WHO₂Cl/W(110) | rev-vdW-DF2 (remark: some starts fell apart, so it may be short-lived) | d_min(W_ads-W_surf): 2.61 Å | shortest Cl–W bond length between adsorbate and surface: 2.53 Å | shortest H–W bond length between adsorbate and surface: 1.91 Å | shortest O–W bond length between adsorbate and surface: 1.95 Å | W–Cl bond length in the adsorbate: 2.49 Å | W–H bond length in the adsorbate: 1.94 Å